DFT results

Formula & Space group & System & Functional & Remark & Surface formation energy [J m⁻²] & experiment \\
\hline
VSiC$_{2}$(11$\bar{2}$0) & P3m1 & 7.8 Å film & DFT (PBEsol) & - & 2.4 & - \\
PtNiGe$_{2}$ (platinum nickel germanide) & Pmc2$_{1}$ & (010) surface, 6.1 Å film & DFT (PBE) & - & 1.5 & - \\
VSnH (vanadium tin hydride) & P$\bar{6}$m2 & (11$\bar{2}$0) surface, 8.1 Å film & DFT (PBEsol) & - & 1.4 & - \\
Hf$_{2}$CN(010) & Pmmn & 9.2 Å film & DFT (PBEsol) & doubtful: it includes the strain energy of another functional's geometry & 1.8 & - \\
HgZnSSe(11$\bar{2}$0) & P3m1 & 6.1 Å film & SevenNet-l3i5 (machine-learned potential) & - & 0.2 & - \\
RbTiPBr$_{2}$(11$\bar{2}$0) & P$\bar{6}$m2 & 6.3 Å film & DFT (PBEsol) & - & 0.2 & - \\
rutile TiO2 & P42/mnm & (100) surface, 11.5 Å film & PW91 & doubtful: it includes the strain energy of another functional's geometry & 0.7 & TiO2 (rutile, P42/mnm): mean surface energy 2.2 J/m² (anhydrous surface) \\
HfZr$_{5}$N$_{6}$ (hafnium zirconium nitride) & C2/m & (100) surface, 20.7 Å film & DFT (PBE) & - & 1.4 & - \\